Calculated properties

Calculations on PRhTi [F-43m, No. 216] with r²SCAN yield a cell volume per atom of 15.7 Å³/atom.
Calculations on Ge3Mg3Pd2Ru [P-62m, No. 189] with SOGGA yield a cell volume per atom of 15.7 Å³/atom.
Calculations on BaPtSr [P3m1, No. 156] with r2SCAN+D3(BJ) yield a cell volume per atom of 41.3 Å³/atom.
Calculations on SeTeZn2 [I-42m, No. 121] with r²SCAN yield a cell volume per atom of 25.5 Å³/atom.
With PET-MAD-S 1.6 (machine-learned potential), we obtain for CGeY3 [Cmcm, No. 63] a cell volume per atom of 22.3 Å³/atom.
Calculations on La4O4PbSn3 [I4mm, No. 107] with r²SCAN yield a cell volume per atom of 23.7 Å³/atom.
Calculations on CoRh4 [I4/m, No. 87] with SevenNet-0 (machine-learned potential) yield a cell volume per atom of 13.6 Å³/atom.
Calculations on InN5Sc2Y2 [C2, No. 5] with GGA-PBEsol yield a cell volume per atom of 12.7 Å³/atom.
Calculations on Sc3RuPt2 [P-3m1] with r²SCAN yield a cell volume per atom of 17.1 Å³/atom.
With r²SCAN, we obtain for S5Sn4 [I4/m, No. 87] a cell volume per atom of 24.5 Å³/atom.
Calculations on BaCoLa2O12SrTe2 [R3, No. 146] with r²SCAN yield a cell volume per atom of 13.4 Å³/atom.
With GGA-PBEsol, we obtain for Mn5NbV4 [P4/mmm, No. 123] a cell volume per atom of 11.9 Å³/atom.
With GGA-PBEsol, we obtain for Ga3N4Y [Pmm2, No. 25] a cell volume per atom of 12.8 Å³/atom.
Calculations on L12 Cu3Pt with r²SCAN yield a cell volume per atom of 12.5 Å³/atom.
With GGA-PBEsol, we obtain for BaLa2O8SrV2 [Amm2, No. 38] a cell volume per atom of 13.4 Å³/atom.
Calculations on InOTi3 [Cmcm, No. 63] with r²SCAN yield a cell volume per atom of 14.9 Å³/atom.